Relaxed structures from a DFT study of these cases:
- an In dangling bond (backed by two P and one O) with added F near the interface of Al2O3 on In-terminated InP(001)
- an In dangling bond (backed by two P and one O) near the interface of Al2O3 on In-terminated InP(001)

They can include metastable forms and reference structures, such as a clean host or a free molecule. Learned potentials proposed many of the starting structures, and made any amorphous part.

A periodic cell (Al58FH2In56O98P48, net moment 1 μB), relaxed in r2SCAN:
263
Lattice="11.8136 0 0 0 11.8136 0 0.3338 0.4991 31.6408" pbc="T T T"
In 0.511 0.138 0.067
In 8.984 3.048 0.128
O 7.891 10.858 0.104
In 2.759 3.299 0.21
In 11.506 6.3 0.156
In 6.061 0.052 0.412
In 8.922 9.235 0.895
In 2.94 9.084 0.996
P 4.516 4.76 1.523
P 7.412 1.784 1.689
P 10.284 4.647 1.675
P 1.541 1.718 1.819
P 1.353 7.411 1.835
P 7.315 7.494 1.758
P 10.644 10.785 1.848
P 4.551 10.647 2.023
In 5.892 3.288 3.124
In 8.966 0.313 3.193
In 11.81 3.205 3.174
In 3.065 6.071 3.201
In 8.857 6.099 3.237
In 0.045 9.117 3.306
In 2.973 0.327 3.378
In 5.98 9.007 3.356
P 4.542 1.783 4.716
P 10.361 1.783 4.742
P 1.534 4.63 4.662
P 7.388 4.646 4.712
P 10.364 7.588 4.705
P 7.504 10.584 4.677
P 4.418 7.597 4.753
P 1.551 10.559 4.788
In 6.015 0.259 6.173
In 11.842 0.26 6.191
In 2.996 3.19 6.184
In 8.858 3.199 6.233
In 0.094 6.145 6.169
In 5.951 6.142 6.195
In 8.927 9.095 6.198
In 2.99 9.078 6.276
P 4.467 4.669 7.616
P 10.395 4.682 7.636
P 4.511 10.595 7.643
P 1.528 1.716 7.673
P 7.402 1.738 7.724
P 1.542 7.575 7.72
P 7.429 7.633 7.668
P 10.388 10.578 7.675
In 3.004 0.213 9.145
In 11.837 3.193 9.145
In 8.951 6.168 9.137
In 8.908 0.248 9.158
In 5.969 9.138 9.156
In 11.863 9.084 9.15
In 5.874 3.273 9.252
In 3.08 6.067 9.254
P 4.476 1.638 10.634
P 10.403 1.695 10.637
P 1.43 4.689 10.635
P 7.526 4.686 10.615
P 10.395 7.631 10.649
P 4.493 7.693 10.627
P 1.49 10.587 10.621
P 7.464 10.569 10.642
F 4.487 4.672 10.667
In 3.08 3.295 12.021
In 5.992 0.24 12.117
In 8.961 3.216 12.103
In 5.893 6.06 12.056
In 2.958 9.096 12.074
In 8.893 9.063 12.141
In 11.872 0.247 12.17
In 11.834 6.145 12.17
P 1.532 1.824 13.548
P 4.465 10.545 13.497
P 7.46 1.775 13.564
P 7.454 7.546 13.604
P 1.519 7.641 13.625
P 10.35 10.556 13.609
P 10.395 4.648 13.661
P 4.483 4.655 13.679
In 3.022 0.276 14.897
In 6.001 9.147 14.962
In 8.915 0.299 15.07
In 5.959 3.174 15.117
In 2.993 6.13 15.091
In 11.767 9.036 15.123
In 11.857 3.175 15.172
In 8.929 6.096 15.169
P 1.413 10.751 16.362
P 4.632 1.463 16.461
P 4.61 7.598 16.46
P 7.272 10.768 16.458
P 1.546 4.699 16.608
P 10.406 1.644 16.662
P 7.446 4.578 16.664
P 10.486 7.457 16.738
In 2.97 9.135 17.454
In 8.815 9.129 17.548
In 3.034 2.933 17.661
In 6.32 6.434 17.972
In 0.325 0.417 18.188
In 8.85 2.984 18.186
O 1.48 7.959 18.354
In 6.03 0.344 18.466
In 0.466 6.167 18.474
O 7.293 8.113 18.607
O 1.492 2.023 18.786
O 7.761 1.4 19.149
O 4.42 3.31 19.158
H 9.622 4.047 19.311
O 2.64 10.161 19.31
O 8.59 10.252 19.363
O 3.331 5.977 19.669
Al 1.281 9.003 19.742
O 4.288 0.676 19.761
O 5.6 10.242 19.807
O 0.666 4.589 19.917
Al 7.111 9.298 19.924
Al 4.559 4.817 19.999
O 6.035 5.821 19.973
O 11.382 9.336 19.982
O 11.514 11.781 20.113
Al 1.082 2.909 20.241
Al 10.067 10.661 20.329
Al 3.943 10.841 20.325
O 11.692 6.939 20.626
Al 4.339 2.224 20.746
Al 7.92 1.413 20.96
O 11.367 2.462 21.005
O 6.208 2.169 21.127
Al 3.036 6.796 21.145
O 2.226 8.321 21.092
O 2.556 2.92 21.229
O 9.486 0.449 21.339
Al 0.394 5.487 21.402
O 7.112 8.234 21.388
Al 6.153 6.713 21.542
Al 10.922 8.333 21.494
O 4.708 4.009 21.588
O 9.527 9.546 21.61
O 8.485 3.056 21.701
Al 11.331 0.797 21.808
O 3.147 10.634 21.99
Al 10.212 3.251 22.133
Al 6.646 3.67 22.126
O 2.061 5.638 22.139
O 4.489 6.897 22.139
O 7.254 11.943 22.137
O 4.227 1.162 22.346
O 10.87 4.881 22.403
O 1.2 0.893 22.55
Al 3.017 4.062 22.591
O 6.866 5.435 22.556
O 9.816 7.382 22.629
Al 2.118 9.243 22.622
Al 8.425 8.567 22.681
O 0.297 9.054 22.671
Al 5.902 1.06 22.81
Al 8.901 11.514 23.013
Al 2.811 12.116 23.001
O 10.796 11.463 23.221
O 10.924 2.288 23.445
O 6.436 2.671 23.576
Al 10.185 6.016 23.649
O 1.56 3.712 23.764
O 2.837 8.09 23.786
O 4.097 4.729 23.877
O 8.494 9.979 23.863
Al 0.986 2.026 23.958
Al 3.768 6.548 23.978
O 7.564 7.701 24.023
Al 11.726 10.216 23.978
O 8.755 1.114 24.155
O 1.743 10.326 24.234
Al 7.155 6.017 24.255
O 8.868 5.189 24.448
O 2.739 1.212 24.547
O 6.083 0.426 24.583
O 11.664 6.351 24.592
Al 7.253 1.736 24.806
Al 1.126 5.092 24.868
O 5.272 6.841 24.852
Al 10.227 1.63 25.096
Al 2.356 8.966 25.252
Al 8.129 8.951 25.292
O 12.014 1.417 25.414
Al 4.985 4.515 25.384
O 6.72 4.751 25.422
O 2.56 5.944 25.386
O 10.95 9.556 25.41
O 6.319 9.561 25.58
O 9.4 7.585 25.757
Al 8.452 4.126 25.898
Al 11.318 7.756 25.872
O 10.149 3.312 25.977
Al 5.369 8.16 26.047
Al 3.648 1.37 26.062
O 4.57 2.933 26.131
Al 6.038 11.234 26.052
O 7.759 2.496 26.254
O 1.2 8.306 26.384
O 3.69 8.739 26.362
O 9.684 0.461 26.486
O 0.996 4.266 26.451
O 4.523 11.789 26.744
O 8.548 9.72 26.898
Al 10.226 10.514 26.882
Al 0.716 0.962 26.995
O 4.462 5.302 27
Al 2.582 5.071 27.14
Al 11.367 3.579 27.239
O 11.058 6.521 27.194
Al 9.293 6.637 27.238
O 6.53 7.447 27.238
O 12.03 11.16 27.234
O 2.355 1.423 27.31
O 8.608 5.042 27.439
O 6.897 12.078 27.4
Al 8.383 1.283 27.591
Al 2.563 8.069 27.746
Al 4.782 3.624 27.893
O 11.507 1.983 28.045
O 1.895 6.408 28.108
Al 5.525 6.313 28.254
Al 7.629 8.854 28.254
O 3.041 3.777 28.371
O 10.78 9.419 28.415
O 4.126 7.526 28.535
Al 5.355 12.141 28.528
O 4.86 2.052 28.622
O 6.127 4.613 28.641
Al 12.055 6.121 28.554
O 6.056 9.681 28.616
O 8.814 7.47 28.66
O 8.536 2.67 28.766
O 11.639 4.419 28.82
Al 0.384 10.352 28.767
Al 3.042 1.903 28.939
Al 7.856 4.25 28.906
O 1.974 9.507 28.853
O 9.194 12.117 29.03
O 3.659 11.93 29.337
Al 10.644 1.21 29.418
Al 5.146 8.544 29.56
Al 9.988 8.395 29.675
O 11.45 7.107 29.8
O 8.448 9.538 29.767
O 6.104 7.088 29.915
O 11.781 11.699 29.894
Al 2.996 10.487 29.969
Al 8.027 11.207 29.992
O 6.426 12.017 30.009
O 1.725 2.146 30.148
Al 0.554 3.488 30.171
O 8.112 4.84 30.605
O 10.901 2.473 30.724
O 4.148 9.358 30.709
H 4.288 2.97 30.876
O 1.274 4.736 31.186
O 10.366 8.445 31.426
O 2.097 10.827 31.433
In 6.792 6.221 31.634

A periodic cell (Al58FH2In56O98P48, charge +1), relaxed in r2SCAN:
263
Lattice="11.8136 0 0 0 11.8136 0 0.3338 0.4991 31.6408" pbc="T T T"
In 0.5 0.125 0.053
In 8.967 3.02 0.114
In 11.502 6.252 0.141
O 7.868 10.844 0.097
In 2.74 3.276 0.182
In 6.035 0.029 0.399
In 8.894 9.207 0.856
In 2.926 9.066 0.985
P 4.488 4.744 1.502
P 7.388 1.759 1.677
P 10.264 4.618 1.674
P 7.292 7.474 1.749
P 1.529 1.7 1.809
P 1.347 7.377 1.813
P 10.623 10.751 1.823
P 4.538 10.624 2.027
In 5.847 3.255 3.081
In 8.939 0.273 3.155
In 11.791 3.171 3.152
In 3.059 6.058 3.184
In 8.832 6.077 3.213
In 5.961 8.973 3.349
In 11.831 9.065 3.255
In 2.958 0.313 3.36
P 1.527 4.602 4.646
P 10.338 1.74 4.718
P 4.52 1.768 4.724
P 7.315 4.639 4.671
P 10.346 7.555 4.695
P 1.542 10.5 4.733
P 7.487 10.552 4.67
P 4.406 7.565 4.771
In 5.974 0.206 6.142
In 11.819 0.163 6.099
In 8.776 3.171 6.115
In 0.073 6.095 6.121
In 2.989 3.2 6.173
In 5.935 6.118 6.212
In 8.914 9.064 6.175
In 2.984 9.076 6.251
P 1.543 1.617 7.59
P 10.289 4.657 7.556
P 7.409 1.676 7.68
P 4.456 4.645 7.696
P 1.49 7.575 7.686
P 7.434 7.606 7.675
P 10.375 10.545 7.666
P 4.493 10.571 7.671
In 11.444 2.756 8.711
In 8.851 0.155 9.148
In 3.118 6.253 9.126
In 5.979 9.108 9.148
In 3.002 0.203 9.167
In 5.951 3.175 9.155
In 8.918 6.131 9.156
In 11.842 9.075 9.154
F 0.612 4.274 10.045
P 10.328 1.625 10.646
P 4.467 1.713 10.632
P 7.428 4.677 10.62
P 1.502 10.558 10.626
P 10.406 7.59 10.661
P 4.547 7.651 10.675
P 7.423 10.544 10.667
P 1.796 5.039 10.969
In 6.002 0.287 12.116
In 8.942 3.248 12.081
In 2.996 9.104 12.086
In 8.922 9.079 12.129
In 11.872 0.207 12.15
In 3.08 3.171 12.191
In 6.021 6.164 12.162
In 11.855 6.33 12.361
P 4.487 10.579 13.49
P 1.484 1.787 13.587
P 7.481 1.801 13.566
P 4.519 4.697 13.628
P 10.413 4.662 13.643
P 10.352 10.569 13.625
P 7.514 7.601 13.664
P 1.577 7.767 13.749
In 3.041 0.275 14.919
In 6.007 9.194 14.985
In 8.921 0.323 15.079
In 5.978 3.2 15.11
In 3.024 6.148 15.108
In 11.846 3.208 15.207
In 8.966 6.094 15.204
In 11.762 9.11 15.205
P 1.437 10.793 16.408
P 4.646 1.495 16.453
P 4.634 7.617 16.467
P 7.292 10.793 16.477
P 1.568 4.718 16.609
P 10.41 1.659 16.675
P 7.453 4.595 16.669
P 10.5 7.473 16.764
In 2.987 9.145 17.473
In 8.824 9.144 17.568
In 3.044 2.944 17.669
In 6.335 6.45 17.989
In 0.33 0.44 18.219
In 8.853 2.997 18.205
O 1.483 7.982 18.352
In 6.035 0.361 18.481
In 0.494 6.181 18.497
O 7.296 8.135 18.615
O 1.494 2.051 18.785
O 7.77 1.412 19.152
O 4.431 3.325 19.155
H 9.626 4.085 19.302
O 2.649 10.172 19.318
O 8.594 10.272 19.371
O 4.285 0.692 19.75
O 3.327 5.989 19.668
Al 1.283 9.019 19.749
O 5.606 10.266 19.807
O 0.668 4.601 19.922
Al 7.115 9.318 19.938
Al 4.559 4.83 20.003
O 6.034 5.835 19.975
O 11.38 9.347 19.98
O 11.522 11.792 20.131
Al 1.084 2.923 20.25
Al 10.071 10.676 20.342
Al 3.947 10.858 20.334
O 11.697 6.949 20.626
Al 4.343 2.236 20.749
Al 7.923 1.42 20.968
O 11.364 2.475 20.999
O 6.211 2.173 21.124
Al 3.036 6.805 21.149
O 2.226 8.329 21.093
O 2.561 2.929 21.228
O 9.489 0.458 21.347
Al 0.394 5.498 21.411
O 7.111 8.246 21.392
Al 10.922 8.342 21.496
O 4.711 4.015 21.587
Al 6.155 6.723 21.55
O 9.527 9.555 21.613
O 8.485 3.064 21.698
Al 11.327 0.818 21.832
O 3.15 10.639 21.993
Al 10.211 3.261 22.133
Al 6.646 3.675 22.128
O 2.062 5.645 22.141
O 4.489 6.901 22.14
O 7.254 11.944 22.134
O 4.228 1.162 22.338
O 10.869 4.889 22.406
O 1.204 0.901 22.552
Al 3.016 4.068 22.595
O 6.867 5.439 22.556
O 9.818 7.388 22.627
Al 2.12 9.249 22.626
Al 8.427 8.572 22.686
O 0.299 9.063 22.669
Al 5.902 1.06 22.811
Al 8.899 11.515 23.019
Al 2.813 12.12 23.002
O 10.794 11.468 23.232
O 10.925 2.277 23.431
O 6.434 2.671 23.574
Al 10.182 6.025 23.654
O 1.557 3.717 23.762
O 2.837 8.093 23.788
O 4.098 4.731 23.876
O 8.493 9.982 23.869
Al 0.996 2.029 23.964
Al 3.768 6.55 23.983
O 7.564 7.702 24.023
Al 11.727 10.219 23.981
O 8.749 1.119 24.155
O 1.745 10.33 24.236
Al 7.154 6.018 24.256
O 8.868 5.19 24.447
O 2.741 1.219 24.546
O 6.079 0.426 24.581
O 11.666 6.356 24.589
Al 7.248 1.738 24.81
Al 1.124 5.096 24.87
O 5.274 6.84 24.853
Al 10.227 1.624 25.091
Al 8.128 8.95 25.295
Al 2.358 8.969 25.254
O 12.014 1.421 25.414
Al 4.986 4.514 25.383
O 6.72 4.748 25.419
O 2.561 5.945 25.387
O 10.95 9.554 25.411
O 6.32 9.56 25.582
O 9.401 7.582 25.753
Al 8.452 4.122 25.892
Al 11.321 7.758 25.872
O 10.148 3.306 25.966
Al 5.371 8.158 26.049
Al 6.035 11.232 26.047
Al 3.647 1.37 26.062
O 4.57 2.932 26.13
O 7.754 2.495 26.259
O 1.202 8.307 26.385
O 3.692 8.738 26.363
O 9.683 0.457 26.483
O 0.996 4.265 26.45
O 4.52 11.786 26.743
O 8.55 9.714 26.904
Al 10.225 10.511 26.882
Al 0.714 0.96 26.994
O 4.464 5.299 27
Al 2.585 5.068 27.139
Al 11.363 3.574 27.231
O 11.059 6.517 27.187
Al 9.295 6.63 27.231
O 6.534 7.443 27.238
O 12.027 11.158 27.232
O 2.353 1.423 27.309
O 8.613 5.033 27.436
O 6.893 12.075 27.396
Al 8.38 1.276 27.586
Al 2.565 8.066 27.744
Al 4.783 3.622 27.89
O 11.506 1.981 28.045
O 1.899 6.404 28.106
Al 5.527 6.308 28.251
Al 7.636 8.841 28.257
O 3.042 3.776 28.375
O 10.782 9.409 28.416
Al 12.057 6.115 28.542
O 4.129 7.525 28.533
Al 5.349 12.142 28.519
O 4.858 2.051 28.619
O 6.13 4.608 28.638
O 6.072 9.674 28.629
O 8.818 7.457 28.658
O 8.549 2.661 28.77
O 11.629 4.416 28.814
Al 0.385 10.345 28.761
Al 3.04 1.901 28.935
Al 7.859 4.241 28.898
O 1.976 9.504 28.85
O 9.184 12.101 29.023
O 3.655 11.93 29.337
Al 10.629 1.202 29.407
Al 5.149 8.538 29.561
Al 9.997 8.375 29.672
O 11.463 7.101 29.792
O 8.458 9.522 29.78
O 6.103 7.079 29.915
O 11.773 11.695 29.887
Al 2.996 10.484 29.964
Al 8.012 11.192 29.98
O 6.416 12.013 30
O 1.724 2.147 30.15
Al 0.537 3.476 30.157
O 8.106 4.825 30.604
O 10.893 2.457 30.722
O 4.15 9.356 30.708
H 4.294 2.938 30.889
O 1.252 4.723 31.183
O 10.35 8.393 31.432
O 2.092 10.818 31.429
In 6.783 6.2 31.624

A periodic cell (Al58FH2In56O98P48, charge +1), relaxed in r2SCAN:
263
Lattice="11.8136 0 0 0 11.8136 0 0.3338 0.4991 31.6408" pbc="T T T"
In 0.528 0.148 0.05
In 9.008 3.058 0.113
In 11.528 6.307 0.143
O 7.9 10.873 0.097
In 2.781 3.308 0.178
In 6.075 0.079 0.394
In 8.94 9.249 0.869
In 2.957 9.096 0.99
P 4.535 4.769 1.522
P 7.435 1.799 1.681
P 10.31 4.659 1.67
P 7.337 7.506 1.744
P 1.576 1.729 1.798
P 1.371 7.419 1.832
P 10.662 10.793 1.838
P 4.565 10.676 2.004
In 0.052 3.228 3.138
In 5.926 3.308 3.105
In 8.985 0.325 3.166
In 3.086 6.084 3.185
In 8.882 6.119 3.215
In 6.008 9.042 3.308
In 0.064 9.128 3.289
In 2.989 0.345 3.363
P 4.567 1.805 4.707
P 10.426 1.786 4.695
P 1.576 4.639 4.675
P 7.413 4.672 4.712
P 10.385 7.601 4.702
P 4.429 7.654 4.713
P 7.524 10.601 4.668
P 1.57 10.577 4.781
In 5.995 0.247 6.127
In 8.97 3.232 6.142
In 0.106 6.146 6.142
In 5.983 6.242 6.117
In 11.873 0.276 6.173
In 3.046 3.197 6.184
In 8.957 9.122 6.175
In 3.02 9.114 6.255
P 7.528 1.685 7.62
P 4.501 4.775 7.592
P 1.561 1.733 7.677
P 10.426 4.698 7.66
P 1.543 7.605 7.694
P 7.461 7.663 7.66
P 4.528 10.611 7.679
P 10.416 10.595 7.669
In 6.396 3.606 8.733
In 11.882 3.204 9.148
In 9.001 6.234 9.129
In 11.851 9.08 9.14
In 2.899 11.937 9.129
In 8.967 0.239 9.181
In 3.036 6.151 9.179
In 5.98 9.116 9.155
F 4.824 2.656 10.009
P 10.433 1.716 10.647
P 1.532 4.681 10.642
P 7.537 4.762 10.636
P 4.507 7.625 10.634
P 7.462 10.58 10.637
P 10.423 7.638 10.675
P 1.456 10.533 10.669
P 4.142 1.445 10.967
In 8.967 3.212 12.097
In 5.962 6.15 12.13
In 2.956 9.04 12.083
In 8.899 9.074 12.133
In 6.052 0.2 12.197
In 11.82 0.202 12.188
In 11.868 6.136 12.166
In 2.798 3.219 12.292
P 4.437 10.531 13.499
P 7.475 1.793 13.581
P 4.47 4.645 13.581
P 1.512 7.63 13.646
P 7.471 7.576 13.638
P 10.319 10.54 13.648
P 1.379 1.733 13.717
P 10.394 4.653 13.652
In 3.016 0.236 14.957
In 5.979 9.155 14.991
In 8.906 0.304 15.104
In 5.928 3.181 15.094
In 2.998 6.114 15.073
In 11.753 9.018 15.146
In 8.936 6.086 15.187
In 11.766 3.203 15.274
P 1.397 10.721 16.392
P 4.63 1.47 16.46
P 4.604 7.574 16.458
P 7.261 10.764 16.475
P 7.419 4.575 16.647
P 1.554 4.7 16.612
P 10.365 1.633 16.728
P 10.477 7.444 16.756
In 2.969 9.109 17.47
In 8.811 9.125 17.562
In 3.027 2.926 17.672
In 6.318 6.429 17.983
In 0.323 0.401 18.219
In 8.806 2.994 18.219
O 1.469 7.955 18.357
In 6.02 0.337 18.485
In 0.478 6.158 18.494
O 7.277 8.117 18.606
O 1.481 2.02 18.785
O 7.746 1.393 19.159
O 4.42 3.307 19.156
H 9.563 4.104 19.305
O 2.636 10.154 19.309
O 8.583 10.252 19.366
O 3.323 5.975 19.665
Al 1.27 8.999 19.747
O 4.273 0.675 19.753
O 5.594 10.247 19.806
O 0.659 4.58 19.921
Al 7.104 9.298 19.932
Al 4.551 4.813 20.002
O 6.028 5.816 19.972
O 11.368 9.329 19.973
O 11.515 11.771 20.136
Al 1.074 2.901 20.249
Al 10.06 10.659 20.34
Al 3.933 10.84 20.33
O 11.691 6.933 20.625
Al 4.333 2.219 20.753
Al 7.91 1.405 20.973
O 11.352 2.458 20.998
O 6.199 2.163 21.13
Al 3.03 6.791 21.145
O 2.22 8.315 21.09
O 2.551 2.916 21.227
O 9.477 0.443 21.344
Al 0.389 5.481 21.409
O 7.106 8.23 21.389
Al 6.149 6.709 21.546
Al 10.914 8.327 21.493
O 4.7 4.004 21.588
O 9.52 9.538 21.609
O 8.477 3.051 21.699
Al 11.32 0.802 21.829
O 3.139 10.627 21.987
Al 10.203 3.249 22.134
Al 6.638 3.665 22.13
O 2.056 5.632 22.137
O 4.484 6.891 22.136
O 7.244 11.936 22.143
O 4.219 1.149 22.343
O 10.864 4.876 22.405
O 1.196 0.892 22.553
Al 3.012 4.059 22.594
O 6.861 5.429 22.556
O 9.813 7.375 22.627
Al 2.113 9.237 22.621
Al 8.422 8.561 22.685
O 0.293 9.053 22.665
Al 5.893 1.053 22.82
Al 8.892 11.511 23.023
Al 2.803 12.104 23.007
O 10.787 11.459 23.228
O 10.921 2.273 23.433
O 6.427 2.666 23.579
Al 10.182 6.014 23.653
O 1.555 3.71 23.763
O 2.833 8.086 23.785
O 4.095 4.725 23.876
O 8.492 9.974 23.866
Al 0.991 2.023 23.961
Al 3.766 6.544 23.982
O 7.562 7.696 24.024
Al 11.723 10.212 23.976
O 8.746 1.115 24.158
O 1.742 10.325 24.228
Al 7.153 6.012 24.255
O 8.866 5.185 24.447
O 2.738 1.209 24.548
O 6.077 0.424 24.588
O 11.665 6.349 24.589
Al 7.245 1.736 24.814
Al 1.125 5.091 24.87
O 5.272 6.836 24.85
Al 10.225 1.625 25.094
Al 8.129 8.946 25.295
Al 2.357 8.965 25.25
O 12.013 1.42 25.413
Al 4.985 4.511 25.382
O 6.719 4.746 25.422
O 2.561 5.942 25.387
O 10.951 9.552 25.41
O 6.322 9.557 25.581
O 9.401 7.581 25.754
Al 8.453 4.123 25.896
Al 11.321 7.755 25.87
O 10.15 3.309 25.972
Al 5.371 8.156 26.045
Al 3.652 1.366 26.06
O 4.572 2.93 26.13
Al 6.04 11.229 26.054
O 7.758 2.496 26.261
O 1.203 8.305 26.383
O 3.693 8.737 26.359
O 9.686 0.459 26.484
O 0.998 4.264 26.452
O 4.526 11.786 26.748
O 8.552 9.717 26.901
Al 10.229 10.513 26.88
Al 0.718 0.962 26.992
O 4.466 5.298 27.001
Al 2.586 5.068 27.14
Al 11.367 3.577 27.235
O 11.06 6.519 27.19
Al 9.295 6.635 27.236
O 6.535 7.445 27.237
O 12.033 11.16 27.229
O 2.358 1.421 27.308
O 8.613 5.039 27.438
O 6.901 12.076 27.399
Al 8.387 1.281 27.59
Al 2.567 8.068 27.743
Al 4.788 3.623 27.891
O 11.514 1.984 28.045
O 1.901 6.407 28.107
Al 5.53 6.31 28.251
Al 7.636 8.85 28.256
O 3.045 3.775 28.373
O 10.785 9.419 28.413
Al 12.059 6.119 28.546
O 4.131 7.527 28.532
Al 5.358 12.141 28.523
O 4.866 2.052 28.621
O 6.133 4.612 28.643
O 6.068 9.683 28.622
O 8.821 7.467 28.661
O 8.551 2.668 28.773
O 11.642 4.419 28.818
Al 0.389 10.353 28.762
Al 3.049 1.899 28.931
Al 7.863 4.247 28.902
O 1.978 9.507 28.851
O 9.2 12.111 29.025
O 3.664 11.931 29.337
Al 10.645 1.211 29.413
Al 5.151 8.544 29.557
Al 9.999 8.392 29.671
O 11.456 7.103 29.794
O 8.457 9.533 29.778
O 6.109 7.088 29.913
O 11.787 11.703 29.89
Al 3 10.487 29.964
Al 8.03 11.205 29.983
O 6.433 12.022 30.002
O 1.743 2.151 30.152
Al 0.567 3.491 30.161
O 8.124 4.843 30.603
O 10.918 2.472 30.724
O 4.155 9.359 30.707
H 4.334 2.993 30.869
O 1.289 4.739 31.179
O 10.392 8.452 31.421
O 2.105 10.829 31.432
In 6.808 6.227 31.623
